Computed values

- zincblende BAs, platinum interstitial defect: DFT-HSE06 Pt–B nearest-neighbour bond length for charge +1 2.01 Å, Pt–B nearest-neighbour bond length for charge 0 2.04 Å